| Compound | Symmetry | Functional | Orbital magnetic moment of manganese with spins along c [Bohr magnetons] | m_orb(Mn) for M ∥ a [Bohr magnetons] |
|---|---|---|---|---|
| Y2MnGaC | P4/mmm | r2SCAN with spin–orbit coupling | 0.008 | 0.003 |
| MgMnPt6 | P4/mmm, tetragonal | r2SCAN with spin–orbit coupling | 0.023 | 0.026 |